compound  space group  case  functional  remark  O 1s XPS chemical shift vs. the equivalent site in the defect-free crystal [eV]  ΔE_B(O 1s) relative to the perfect-crystal O site average [eV]
monoclinic hafnium dioxide  P2_1/c  sulfur-barium pair (S_{O}–Ba_{Hf}), charge +2, on the O site with 3 Hf at 2.04 to 2.14 Å, atom: O with 1 S at 1.65 Å, 2 Hf at 2.13 to 2.31 Å and 1 Ba at 2.57 Å, 1.6 Å from the defect  HSE06 ΔSCF on r²SCAN geometries  such values missed their lab check  2.31  2.05